Computed values

When Si on Al's site next to interstitial H in α-Al2O3 (space group R-3c) (charge -1, spin 1/2, about C3 symmetry, nucleus: Al with 6 O at 1.78 to 1.99 Å, 3.94 Å from the atom with the most spin, mean of 3 alike) is calculated with HSE, the ²⁷Al CQ is -5.95 MHz, the EFG asymmetry (Vxx − Vyy)/Vzz is 0.47, the site spin magnetisation (Voronoi-cell integration) is 0.002 electrons, the PAW-sphere s spin population of the atom is 0.001 electrons, the local p-channel spin population (PAW-sphere projection) is 0.001 electrons and the d-projected spin magnetization within the atom's PAW sphere is 0.001 electrons.

When a vacancy of Al next to interstitial H in wurtzite AlN (space group P63mc) (charge 0, spin 1, about Cs symmetry, nucleus: Al with 4 N at 1.87 to 1.89 Å, 1.89 Å from the atom with the most spin, mean of 2 alike) is calculated with r2SCAN on HSE06 geometries, the ²⁷Al CQ is 3.42 MHz and the site spin magnetisation (Voronoi-cell integration) is 0.001 electrons.

When F replacing O adjacent to Al replacing Hf in m-hafnium dioxide (charge +1, spin 1/2, on the O site with 3 Hf at a mean 2.08 Å, about C1 symmetry, nucleus: Al with 5 O at 1.84 to 2.00 Å, part of the defect, 2.91 Å from the atom with the most spin) is calculated with r2SCAN on HSE06 geometries (remark: a lower, rearranged state exists), the ²⁷Al CQ is 9.61 MHz and the site spin magnetisation (Voronoi-cell integration) is -0.004 electrons.